Formula & Symmetry & Theory & CIELAB lightness & CIELAB a* (+ red, − green) & CIELAB yellow-blue coordinate b* & CIELAB chroma \\
\hline
Ga1 In2 Rh3 & Cmmm, #65 & r2SCAN meta-GGA & 75 & 0.00 & 1 & 1 \\
As4 Se1 Sn5 & C2/m, #12 & r2SCAN meta-GGA & 87 & -1 & 0.00 & 1 \\